Simulation summary

In experiments on unstrained WS2 (3R, R3m), a = 3.158, c = 18.49 Å and the density is 7.73 g/cm³. HSE06+D3 predicts that 3R-WS2 (space group R3m) (-0.8% uniaxial strain along [1-100]) has an a of 3.127 Å, a lattice parameter c of 18.95 Å, a theoretical density of 7.658 g/cm^3, a mean nearest-neighbor separation of 2.385 Å, a d_min(S–first shell) of 2.385 Å and a largest S–ligand distance in the first coordination shell of 2.391 Å. r2SCAN meta-GGA predicts that MgNaAgSnS4 (space group I-4) (+1.6% uniaxial strain along [001]) has an a of 5.937 Å, a lattice parameter c of 11.34 Å, a theoretical density of 3.342 g/cm^3, a mean nearest-neighbor separation of 2.474 Å, a d_min(S–first shell) of 2.411 Å and a largest S–ligand distance in the first coordination shell of 2.685 Å.